{"compound": "(110)-oriented Si with an otherwise H-saturated surface", "system": "reaction GeH3SiH3(g) → GeH3* + SiH3* (dissociative adsorption) at two bonded surface atoms (bare Si and bare Si), 1.25 nm² surface cell", "method": "transition-state theory on rev-vdW-DF2//r2SCAN+rVV10", "remark": "r2SCAN+rVV10 missed its lab check on barriers; a lower path may exist", "decadic logarithm of the unimolecular rate constant (s⁻¹) for reaction of the adsorbed complex at 800 °C": 9.4, "decadic logarithm of the unimolecular rate constant (s⁻¹) for reaction of the adsorbed complex at 1000 °C": 9.9}
{"compound": "gas-phase electron-impact dissociative ionization Si(CF3)F2 + e⁻ → CF3⁺ + SiF2 + 2e⁻", "method": "r2SCAN-D4//ωB97X-D3(BJ)", "remark": "not checked against measurements", "thermochemical onset at 0 K [eV]": 10.68}
{"compound": "clean silicon (001) 2×1 surface with one gallium atom just beneath the site", "system": "reaction PH3(g) → PH2* + H* (dissociative adsorption) at the two atoms of one dimer (bare Si and bare Si), surface cell area 2.36 nm²", "method": "HSE06-D3(BJ)//r2SCAN+rVV10", "remark": "not checked against measurements", "reaction energy ΔE, separated reactants → product [eV]": -2.34}
{"compound": "gaseous LuF2⁻", "system": "singlet, anion of: lutetium difluoride", "method": "ωB97X-D3(BJ)", "Lu–F interatomic distance (central atom to ligand) [Å]": 1.998, "bond angle ∠(F–Lu–F) [deg]": 116}
{"compound": "amorphous In-Ga-Zn-O (In:Ga:Zn = 3:1:1)", "system": "O atom (bonded to 3 In; 3.30 Å from the defect) at interstitial H (charge -1; as a hydroxyl; nearest metals In at 2.7 Å, In at 2.8 Å, In at 2.9 Å, Ga at 2.9 Å and Zn at 3.1 Å)", "method": "HSE06 on r2SCAN geometries", "remark": "such values missed their lab check; a learned potential made the glass; it may ionize in a larger cell; metals trap two of the electrons, and in HSE06 such forms are almost never as stable as charge +1; includes a lasting rearrangement of the glass", "C_Q(¹⁷O) [MHz]": 2.25}
{"compound": "HCO* dissociation to CH* + O* on the RhAl(110) surface exposing both Al and Rh", "method": "r2SCAN+rVV10//rev-vdW-DF2", "remark": "the same calculation in rev-vdW-DF2 missed its lab check", "activation energy (E_a) relative to the adsorbed reactant state [eV]": 1.14}
{"compound": "wurtzite GaN containing 16.7 at.% yttrium relative to total cations", "system": "(0001)-oriented film at +1% biaxial strain, single Ga40Y8N48 special quasirandom structure, monodomain", "method": "GGA-PBEsol", "remark": "the same calculation in r2SCAN+rVV10 missed its lab check", "d33,eff of a clamped film along the film normal [pm/V]": 6.24}
{"compound": "Co solute at the Σ9(114)[1-10] STGB in bcc W", "system": "one segregated atom for every 0.85 nm² of boundary", "method": "GGA-PBEsol", "remark": "the same calculation in r2SCAN missed its lab check", "E_seg,min (from a bulk W substitutional site, negative if bound) [eV]": -1.68}
{"compound": "gas-phase dissociative ionization e⁻ + GaMe2Br → GaMe2 + Br⁺ + 2 e⁻", "method": "ωB97M-V//ωB97X-D3(BJ)", "remark": "not checked against measurements", "thermochemical onset at 0 K [eV]": 15.76}
{"compound": "lone Sr atom on a substrate-free h-BN monolayer having a single vacancy at an B site", "method": "RPBE on r2SCAN+rVV10 geometries", "remark": "the same calculation in r2SCAN+rVV10 missed its lab check", "E_ads at the most favorable site, referenced to the isolated atom, positive for binding [eV]": 6.22, "saddle-point energy for permeation relative to the free atom [eV]": -1.79, "ΔE_min (ref. adatom on pristine sheet) [eV]": -6.35, "energy difference between the penetration transition state and an adatom on the pristine sheet, positive if the transition state is higher [eV]": -1.92}
{"compound": "the aqueous equilibrium [LaF(H2O)8]²⁺ ⇌ [LaF(OH)(H2O)6]⁺ + H2O + H⁺", "method": "ωB97M-V/C-PCM//B3LYP-D4 with no outer waters and a literature proton hydration energy", "remark": "the same calculation in ωB97M-V/SMD missed its lab check", "ionisation constant pKa at 25 °C": 10.8}
{"compound": "free-standing (110) slab of tetragonal (P42/nmc) HfO2 with 2 cation layers", "system": "indexed in a 3.6 × 3.6 × 5.2 Å basis, double-sided H2O adsorption, 2 per side per 26 Å² cell", "method": "LDA on r2SCAN+rVV10 geometries", "remark": "not checked against measurements", "formation energy relative to monoclinic P21/c bulk and gas-phase H2O at 0 K [meV per cation]": -414.6, "parent-crystal ΔE vs. bulk monoclinic (P21/c) [meV per cation]": 114.6}
{"compound": "amorphous SiO2 surface with 4.1 OH groups per nm²", "system": "band of the umbrella of CH3 bonded to Si (2 modes per cell) at the reacting site after the step O-H* + SiMe3Cl → O-SiMe2Cl* + CH4, 1.5 nm² supercell", "method": "rev-vdW-DF2", "remark": "not checked against measurements; one small patch, and a learned potential made the glass; the product may have lower forms", "infrared band strength per cell for out-of-plane polarisation [km/mol]": 20}
{"compound": "3L WSe2 (AbA/CaC/AcA)", "system": "stacking written from the bottom layer up, anion sites capitalized", "method": "optB86b-vdW", "remark": "not checked against measurements", "interlayer spacing between layers 1 and 2 from the bottom (nearest atomic planes) [Å]": 3.198, "interlayer spacing between layers 2 and 3 from the bottom (nearest atomic planes) [Å]": 3.186}
{"compound": "one Hf atom on suspended single-layer 1H-MoS2 containing one Mo vacancy", "system": "relaxed adsorbed position, 80 atoms per periodic cell of the sheet", "method": "r2SCAN+rVV10", "highest occupied level relative to vacuum on the atom side [eV]": -6.06, "lowest unoccupied level relative to vacuum on the atom side [eV]": -5.77}
{"compound": "gas-phase reaction SiEtF3 → SiF3 + Et", "method": "PBE0-D3(BJ)", "bond dissociation enthalpy, ΔH_298 [kJ mol⁻¹]": 391.8, "reaction entropy ΔS_r (298 K, 1 bar) [J/(mol K)]": 185}
{"compound": "amorphous In-Ga-Zn-O (In:Ga:Zn = 4:1:1)", "system": "10 O atoms (those within 4 Å of the defect) at an O vacancy (charge 0; the missing O was bonded to 3 In and 1 Ga; nearest metals Ga at 1.5 Å, In at 1.8 Å, In at 2.3 Å, In at 2.8 Å and In at 3.8 Å)", "method": "r²SCAN", "remark": "not checked against measurements; a learned potential made the glass", "mean O 1s binding energy shift in the initial-state approximation, relative to the same atoms without the defect [eV]": -0.01}
{"compound": "Rh adatom on a free-standing GaS monolayer containing a single top-layer S vacancy", "system": "at the site where it settles coming from above", "method": "r2SCAN+rVV10", "remark": "this method missed its lab check", "signed height from the midplane of the layer, positive above [Å]": 2.40}
{"compound": "sapphire (aluminum(III) oxide)", "system": "defect pair of a vacant Al site and C substituting for Al, charge +3, spin 5/2, about C1 symmetry, nucleus: Al with 6 O at 1.83 to 2.00 Å, 1.98 Å from the atom with the most spin", "method": "r2SCAN on HSE06 geometries", "quadrupole coupling constant C_Q(²⁷Al) [MHz]": 5.10, "spin density integrated over the atom's Voronoi cell [electrons]": -0.016}
{"compound": "Mo self-diffusion along the coincidence interface of Mo(110) with Ta-terminated WC-type TaN(0001)", "system": "matched at 15:14 surface cells, rotated by 0.4°, TaN strained by 1.4% and -0.7%", "method": "r²SCAN", "remark": "this method missed its lab check; an idealized interface", "diffusion activation energy along [-111], including any defect formation [eV]": 4.25, "diffusion activation energy along [1-12], including any defect formation [eV]": 4.01}
{"compound": "atomic Sc adsorbed on Al/Sc-terminated Al3Sc(111) precovered with 13.8 Al per nm²", "system": "1.16 nm² surface supercell", "method": "rev-vdW-DF2", "net atoms-in-molecules (AIM) charge of the adsorbate [e]": 0.90, "change in surface work function after adsorption [eV]": -0.79, "largest harmonic frequency of the adsorbed species [cm^-1]": 212}
{"compound": "beta-trisilicon tetranitride", "system": "defect pair of C substituting for Si and C substituting for N, charge -3, on the N site with 3 Si at 1.73 to 1.74 Å, atom: C with 1 C at 1.37 Å, 1 N at 1.46 Å and 1 Si at 1.97 Å, part of the defect", "method": "HSE06 ΔSCF on r2SCAN geometries", "remark": "such values missed their lab check", "C 1s XPS chemical shift vs. C on the Si site (q = 0) [eV]": -6.27}
{"compound": "TiC", "space_group": "Fm-3m", "system": "Co migration by the vacancy mechanism, on C's site, paired with a vacancy of C", "method": "optB86b-vdW on r2SCAN geometries", "remark": "not checked against measurements", "solute–vacancy binding energy (positive = attractive) [eV]": 0.25}
{"compound": "free pair of neutral neon and tellurium atoms", "system": "collision: head-on, energy: CM frame, electronic state: lowest found", "method": "scalar-relativistic PBE0", "remark": "not checked against measurements", "classical turning point at 1 eV [Å]": 2.264, "classical turning point at 3 eV [Å]": 1.867, "classical turning point at 10 eV [Å]": 1.496, "classical turning point at 30 eV [Å]": 1.234, "classical turning point at 100 eV [Å]": 0.975, "classical turning point at 300 eV [Å]": 0.738}
{"compound": "substitutional F at the O site in a-InGaZnO with In:Ga:Zn = 2:2:1", "system": "charge state +1, F⁻ ion bound to In (2.17 Å), In (2.24 Å) and In (2.28 Å)", "method": "r²SCAN", "remark": "a learned potential made the glass", "largest harmonic vibrational wavenumber with only the defect atoms free to move [cm^-1]": 380, "Bader charge of that F [e]": -0.79}
{"compound": "nickel monosilicide (NiSi)", "space_group": "Pnma, orthorhombic", "system": "vacancy-mediated migration of Mo, substitutional on the Ni site, paired with a Ni vacancy, b < a < c setting", "method": "PBEsol on r2SCAN geometries", "remark": "not checked against measurements", "solute–vacancy binding energy (positive = attractive) [eV]": 0.16}
{"compound": "amorphous InGaZnO4 (a-InGaZnO4)", "system": "Zn atom (bonded to 5 O; 2.68 Å from the defect) at interstitial H (charge -1; as a hydroxyl; nearest metals Zn at 2.5 Å, Ga at 2.6 Å, Ga at 2.6 Å, Zn at 2.7 Å and In at 3.0 Å)", "method": "LAK on r2SCAN geometries", "remark": "such values missed their lab check; a learned potential made the glass; it may ionize in a larger cell; metals trap two of the electrons, and in HSE06 such forms are almost never as stable as charge +1; includes a lasting rearrangement of the glass", "C_Q(⁶⁷Zn) [MHz]": 16.8}
{"compound": "complexation of aqueous [B(OH)3] by H4SiO4 to form [B(H3SiO4)(OH)2] with loss of H2O", "system": "ligand, in any protonation state: silicate", "method": "r2SCAN-D4/SMD//B3LYP-D4 with no outer waters", "remark": "not checked against measurements, and ωB97M-V/SMD's mean absolute error on binding constants is 8.1 log units", "decimal logarithm of the equilibrium constant K at 25 °C": -1.6}
{"compound": "reaction 1/2 [CoCl2]2(g) + 5/3 SiH3CH3(g) → CoSi(s) + 2/3 SiCl3CH3(g) + 5/2 H2(g) + CH3(g)", "method": "r2SCAN+rVV10//rev-vdW-DF2", "remark": "this method missed its lab check, putting depositions too far uphill", "reaction energy (electronic) [eV]": -1.14, "Δ_rG at 200 °C, p_i = 1 bar for every gas [eV]": -2.17, "Δ_rG at 300 °C, p_i = 1 bar for every gas [eV]": -2.34, "Δ_rG at 400 °C, p_i = 1 bar for every gas [eV]": -2.52}
{"compound": "amorphous In-Ga-Zn-O (In:Ga:Zn = 5:1:3)", "system": "O atom (of those within 4 Å) whose 1s level changes most at an O vacancy holding two H (charge 0)", "method": "LAK ΔSCF on r2SCAN geometries", "remark": "not checked against measurements; a learned potential made the glass; some sites include a lasting rearrangement of the glass", "O 1s BE shift vs. the defect-free film's O mean (average of 4 sites) [eV]": -0.12, "O 1s chemical shift with respect to the average O 1s binding energy in the defect-free film, lowest of 4 sites [eV]": -0.96, "E_b(O 1s, highest of 4 sites) − E_b(O 1s, defect-free film mean) [eV]": 0.40, "O 1s binding energy shift scatter (1σ, 4 sites) [eV]": 0.60}
{"compound": "bare Ru(0001)", "system": "Si atom (bonded to 2 N and 2 C) of intact adsorbed SiMe2(NMe2)2, coverage 0.99 per nm²", "method": "r2SCAN ΔSCF on r2SCAN+rVV10 geometries", "remark": "its lab check passed, but had no case like this; the hole is probably overscreened in this small cell", "binding energy E_b of the silicon 2p3/2 level with respect to the Fermi energy after calibration to one experimental line [eV]": 101.96}
{"compound": "N migration along the fcc Rh Σ11 (113)[1-10] symmetric tilt GB", "method": "r²SCAN", "remark": "this method missed its lab check", "diffusion activation energy along [1-10], including any defect formation [eV]": 0.93, "diffusion activation energy along [33-2], including any defect formation [eV]": 0.98, "change in diffusion activation energy from bulk to boundary (direction of lowest activation energy) [eV]": -0.30, "lowest grain-boundary diffusion activation energy relative to bulk, including the segregation energy [eV]": -0.83}